First-principles data

Within r²SCAN, TiTaCr4 (F-43m) is found to have an E_f of 0.05 eV atom⁻¹.

Within r2SCAN+D3(BJ), C2ClNO (P-1) is found to have an E_f of -0.10 eV atom⁻¹.